(010) ordered CdSe0.6Te0.4 surface (R3m, No. 160), 4.4 Å thick | hybrid DFT (HSE06) | mean distance to the nearest neighbour: 2.619 Å | distance between the film's outermost nuclei: 2.992 Å | shortest distance between two atoms: 2.576 Å